First-principles data

According to PBEsol+DMFT, orthorhombic V₃Ta₂ (space group Fmmm) (at 8 GPa) has a computed energy gap of 0.00 eV.